According to DFT-PBE, C2 Si1 V1 (No. 6) has a mass density of 3.854 g/cm³, a mean nearest-neighbor separation of 1.906 Å, a unit-cell parameter a of 5.492 Å, a b-axis length of 3.125 Å, a lattice constant c of 12.93 Å and a β (conventional cell) of 90.19 degrees.
At the PBE+D3(BJ) level, Se3 Ta1 Te1 W1 (No. 44) shows a mass density of 9.292 g/cm³, a mean nearest-neighbor separation of 2.595 Å, a unit-cell parameter a of 3.408 Å, a b-axis length of 25.93 Å, a lattice constant c of 5.899 Å and an average Ta-site bond length (6 nearest neighbors) of 2.591 Å.
According to DFT-PBE, ordered ZnS0.2Te0.8 (No. 139) (remark: doubtful) has a mass density of 5.936 g/cm³ and a lattice constant c of 31.82 Å.
According to DFT-PBEsol, C1 Hf2 Mo2 N1 (No. 65) has a mass density of 11.57 g/cm³, a mean nearest-neighbor separation of 2.126 Å, a unit-cell parameter a of 6.967 Å, a b-axis length of 7.613 Å, a lattice constant c of 3.111 Å and an average Hf-site bond length (3 nearest neighbors) of 2.218 Å.
According to DFT-PBEsol, B3 N8 Nb3 (No. 174) has a mass density of 4.550 g/cm³, a mean nearest-neighbor separation of 1.680 Å, a unit-cell parameter a of 7.618 Å, a lattice constant c of 3.073 Å and an average Nb-site bond length (4 nearest neighbors) of 1.919 Å.
According to DFT-PBEsol, Al1 Ir2 W1 (No. 225) has a mass density of 16.84 g/cm³, a mean nearest-neighbor separation of 2.671 Å, a unit-cell parameter a of 6.169 Å and an average Ir-site bond length (8 nearest neighbors) of 2.671 Å.
According to DFT-PBEsol, cubic barium titanate (ε_biax = +1.5% in the (110) plane) has a mass density of 5.993 g/cm³, a mean nearest-neighbor separation of 2.162 Å, a distance from titanium to the closest atom in its first coordination shell of 1.999 Å, a maximum first-shell bond length around titanium of 2.022 Å and a lattice strain Δd/d_0 of the (110) planes of -0.837 %. In the lab, unstrained BaTiO3 (cubic, Pm-3m) shows a density of 6.02 g/cm³.
At the DFT-PBE level, zinc metagermanate (No. 8) shows a mass density of 5.393 g/cm³, a mean nearest-neighbor separation of 1.854 Å, a unit-cell parameter a of 12.68 Å, a b-axis length of 3.017 Å, a lattice constant c of 6.188 Å and a β (conventional cell) of 104.6 degrees.
According to DFT-PBEsol, cubic SrZrO3 (Pm-3m) has a mass density of 5.333 g/cm³, a mean nearest-neighbor separation of 2.238 Å, a unit-cell parameter a of 4.134 Å and an average Zr-site bond length (6 nearest neighbors) of 2.067 Å. Experimentally, it has a density of 5.48 g/cm³ (cubic, theoretical (X-ray) density) and a = 4.154 Å (cubic perovskite, high-temperature phase, stable above 1360 K).
At the DFT-PBEsol level, titanium nitride fluoride (No. 216) shows a mass density of 4.646 g/cm³, a mean nearest-neighbor separation of 2.109 Å, a unit-cell parameter a of 4.872 Å and an average Ti-site bond length (8 nearest neighbors) of 2.109 Å.
According to DFT-PBEsol, Cd1 Li3 (No. 225) has a mass density of 3.105 g/cm³, a mean nearest-neighbor separation of 2.850 Å, a unit-cell parameter a of 6.581 Å and an average Cd-site bond length (8 nearest neighbors) of 2.850 Å.
At the DFT-PBE level, As1 Ga1 In1 P1 (No. 5) (atomic ordering with C2 symmetry) shows a mass density of 4.819 g/cm³, a mean nearest-neighbor separation of 2.480 Å, a unit-cell parameter a of 8.273 Å, a b-axis length of 11.68 Å, a lattice constant c of 8.284 Å and a β (conventional cell) of 90.03 degrees.
At the DFT-PBEsol level, H6 Na2 Pt1 (No. 225) (ε_biax = +1% in the (001) plane) shows a mass density of 4.276 g/cm³, a mean nearest-neighbor separation of 1.850 Å, a distance from hydrogen to the closest atom in its first coordination shell of 1.644 Å, a maximum first-shell bond length around hydrogen of 1.644 Å and a lattice strain Δd/d_0 of the (001) planes of -0.683 %.
At the DFT-PBE level, S5 Ta1 V1 (No. 6) (under 6 GPa) shows a mass density of 4.864 g/cm³, a mean nearest-neighbor separation of 2.283 Å, a distance from tantalum to the closest atom in its first coordination shell of 2.336 Å, a maximum first-shell bond length around tantalum of 2.655 Å and a volumetric strain of -14.36 %.
At the DFT-PBEsol level, O6 Sn1 Sr1 Ti2 (No. 99) shows a mass density of 5.464 g/cm³, a mean nearest-neighbor separation of 2.013 Å, a unit-cell parameter a of 3.873 Å and an average Sn-site bond length (12 nearest neighbors) of 2.799 Å.
According to rev-vdW-DF2, C1 O1 Pb1 Si1 (No. 156) has a mass density of 7.511 g/cm³, a mean nearest-neighbor separation of 1.944 Å, a unit-cell parameter a of 3.205 Å, a lattice constant c of 6.542 Å and an average Si-site bond length (4 nearest neighbors) of 1.853 Å.
At the DFT-PBEsol level, ordered Ga0.5Al0.5N (No. 156) shows a mass density of 4.743 g/cm³, a mean nearest-neighbor separation of 1.910 Å, a unit-cell parameter a of 3.147 Å, a lattice constant c of 15.28 Å and an average N-site bond length (4 nearest neighbors) of 1.922 Å.
At the DFT-PBEsol level, IrNiCuAl (P4mm) shows a mass density of 11.57 g/cm³, a mean nearest-neighbor separation of 2.482 Å, a unit-cell parameter a of 2.926 Å, a lattice constant c of 5.724 Å and an average Ir-site bond length (14 nearest neighbors) of 2.713 Å.
At the PBE+D3(BJ) level, ZrSSe (P3m1) shows a mass density of 4.878 g/cm³, a mean nearest-neighbor separation of 2.595 Å, a unit-cell parameter a of 3.681 Å, a lattice constant c of 5.867 Å and an average Zr-site bond length (6 nearest neighbors) of 2.618 Å.
At the DFT-PBEsol level, Ba1 Ca1 O6 Ti2 (No. 225) (ε_biax = +2% in the (110) plane) shows a mass density of 4.990 g/cm³, a mean nearest-neighbor separation of 2.123 Å, a distance from calcium to the closest atom in its first coordination shell of 2.730 Å, a maximum first-shell bond length around calcium of 2.820 Å and a lattice strain Δd/d_0 of the (110) planes of -1.244 %.
According to DFT-PBEsol, alpha-manganese(III) oxide (No. 206) (+0.75% uniaxial deformation along [001]) has a mass density of 5.062 g/cm³, a mean nearest-neighbor separation of 1.918 Å, a distance from manganese to the closest atom in its first coordination shell of 1.910 Å, a maximum first-shell bond length around manganese of 2.229 Å and an average transverse strain of -0.230 %. When unstrained Mn2O3 (bixbyite, Tl2O3 type, Ia-3) is measured, the density is 5.032 g/cm³ (298 K, X-ray density).
According to DFT-PBE, Al1 O6 Y3 (No. 8) has a mass density of 4.503 g/cm³, a mean nearest-neighbor separation of 2.025 Å, a unit-cell parameter a of 13.38 Å, a b-axis length of 3.496 Å, a lattice constant c of 6.156 Å and a β (conventional cell) of 93.19 degrees.
According to DFT-PBEsol, Cu3 Mn1 N1 (No. 123) (remark: not the ground state) has a mass density of 7.808 g/cm³, a mean nearest-neighbor separation of 2.061 Å, a unit-cell parameter a of 3.807 Å, a lattice constant c of 3.810 Å and a mean first-shell distance ⟨R⟩ for the Cu site of 2.495 Å.
According to rev-vdW-DF2, ordered Mg0.5Zn0.5Te (No. 38) has a mass density of 5.139 g/cm³, a mean nearest-neighbor separation of 2.801 Å, a unit-cell parameter a of 3.980 Å, a b-axis length of 3.970 Å, a lattice constant c of 14.10 Å and an average Mg-site bond length (3 nearest neighbors) of 2.871 Å.